Simulation summary

CaMnS2O8 (space group C2/m); r²SCAN+U; quadrupole coupling size (Mn) 27.1 MHz; highest NQR line (Mn) 7.90 MHz; field gradient Vzz (S) -0.82 ×10²¹ V/m²; field gradient's asymmetry (S) 0.96; quadrupole coupling size (S) 1.38 MHz; highest NQR line (S) 0.789 MHz
Y2NICl2 (space group C2/m); r²SCAN+rVV10; quadrupole coupling size (I) 299 MHz; highest NQR line (I) 88.0 MHz
RuLuSr2O6 double perovskite; r2SCAN; quadrupole coupling size (Lu) 143 MHz; highest NQR line (Lu) 29.1 MHz; field gradient Vzz (Ru) -0.38 ×10²¹ V/m²; field gradient's asymmetry (Ru) 1; quadrupole coupling size (Ru) 4.21 MHz; highest NQR line (Ru) 1.11 MHz
Sn4In4Mg (space group I4/mmm); r2SCAN; quadrupole coupling size (In) 46.1 MHz; highest NQR line (In) 7.53 MHz; field gradient Vzz (Sn) -4.66 ×10²¹ V/m²; field gradient's asymmetry (Sn) 0.14
Au3Pd2La (space group Imm2); r2SCAN; quadrupole coupling size (Pd) 174 MHz; highest NQR line (Pd) 52.2 MHz
Cu2C3N3H3I2 (space group Cmc2_1); r2SCAN; quadrupole coupling size (I) 298 MHz; highest NQR line (I) 89.5 MHz
RuHfB4 (space group Cmmm); r2SCAN; quadrupole coupling size (Ru) 9.78 MHz; highest NQR line (Ru) 2.76 MHz
Mg2CaBaSi2 (space group P-3m1); r2SCAN; quadrupole coupling size (Ca) 0.203 MHz; highest NQR line (Ca) 0.043 MHz; field gradient Vzz (Mg) 1.98 ×10²¹ V/m²; field gradient's asymmetry (Mg) 0.00; quadrupole coupling size (Mg) 9.51 MHz; highest NQR line (Mg) 2.85 MHz
InMgRbF6 (space group Imma); r2SCAN; quadrupole coupling size (Mg) 8.47 MHz; highest NQR line (Mg) 2.54 MHz; field gradient Vzz (In) -6.59 ×10²¹ V/m²; field gradient's asymmetry (In) 0.95; quadrupole coupling size (In) 123 MHz; highest NQR line (In) 18.9 MHz
ScCuSrS3 (space group Cmcm); r2SCAN; quadrupole coupling size (Cu) 4.70 MHz; highest NQR line (Cu) 2.60 MHz; field gradient Vzz (Sc) 0.76 ×10²¹ V/m²; field gradient's asymmetry (Sc) 0.12; quadrupole coupling size (Sc) 4.06 MHz; highest NQR line (Sc) 0.868 MHz
BiSb (space group P2/m); r²SCAN+rVV10; quadrupole coupling size (Sb) 98.4 MHz; highest NQR line (Sb) 26.7 MHz
Al3NbHf4 (space group P4/mmm); r2SCAN; quadrupole coupling size (Nb) 15.7 MHz; highest NQR line (Nb) 2.61 MHz
AuNiLaGe2 (space group P4/nmm); r2SCAN; quadrupole coupling size (Ni) 6.13 MHz; highest NQR line (Ni) 3.07 MHz
Ir2Zr2Ca (space group I4/mmm); r2SCAN; quadrupole coupling size (Zr) 31.8 MHz; highest NQR line (Zr) 9.55 MHz
In2Zn2Ag5 (space group P-1); r2SCAN; quadrupole coupling size (In) 53.5 MHz; highest NQR line (In) 8.47 MHz
LiEuGe2 (space group Pnma); r2SCAN; quadrupole coupling size (Eu) 182 MHz; highest NQR line (Eu) 49.1 MHz
PbInBaH (space group P3m1); r²SCAN+rVV10; quadrupole coupling size (H) 0.022 MHz; highest NQR line (H) 0.016 MHz
C14H18Cl2N2S2 (space group P21/c); r²SCAN+rVV10; quadrupole coupling size (S) 45.1 MHz; highest NQR line (S) 23.9 MHz; field gradient Vzz (Cl) 2.83 ×10²¹ V/m²; field gradient's asymmetry (Cl) 0.33; quadrupole coupling size (Cl) 5.60 MHz; highest NQR line (Cl) 2.85 MHz
Fe9Ti2Zr (space group R-3m); r2SCAN; quadrupole coupling size (Ti) 1.64 MHz; highest NQR line (Ti) 0.351 MHz
BaBi2CuS4 (space group Cmcm); r²SCAN+rVV10; quadrupole coupling size (Bi) 479 MHz; highest NQR line (Bi) 79.8 MHz; field gradient Vzz (Cu) -1.79 ×10²¹ V/m²; field gradient's asymmetry (Cu) 0.96; quadrupole coupling size (Cu) 9.54 MHz; highest NQR line (Cu) 5.45 MHz
NiCoZrSi2 (space group I-4m2); r2SCAN; quadrupole coupling size (Co) 5.80 MHz; highest NQR line (Co) 1.24 MHz; field gradient Vzz (Ni) 0.19 ×10²¹ V/m²; field gradient's asymmetry (Ni) 0.18; quadrupole coupling size (Ni) 0.746 MHz; highest NQR line (Ni) 0.375 MHz
Bi2Ag3K2Rb (space group R-3m); r²SCAN+rVV10; quadrupole coupling size (Bi) 239 MHz; highest NQR line (Bi) 39.8 MHz
RuLaP (space group P2_13); r2SCAN; quadrupole coupling size (Ru) 120 MHz; highest NQR line (Ru) 35.9 MHz; field gradient Vzz (P) 2.78 ×10²¹ V/m²; field gradient's asymmetry (P) 0.00
MgAg9Zn2 (space group P4/mmm); r2SCAN; quadrupole coupling size (Zn) 0.425 MHz; highest NQR line (Zn) 0.127 MHz